Simulation summary

Formula & Case & Method & Result & experimental value \\
\hline
α-osmium tetraphosphide & Ru incorporated on the Os sublattice, 1/6 substitution & DD-r²SCANH & calculated widest band gap in the vicinity of the Fermi level 1.208 eV; calculated HOMO-LUMO gap 1.208 eV & undoped OsP4 (r, CdP4 type, P21/c): band gap = 0.4 eV (powder, 300 to 500 K, thermal gap, twice the resistivity activation energy, resistivity vs temperature) \\
HfZrS$_{2}$Te$_{2}$ & neutral Zr-site vacancy in a sheet, 36-atom host supercell, chemical potentials taken from the elemental phases & PET-OMat-S (machine-learned potential) & energy of formation 6.11 eV & - \\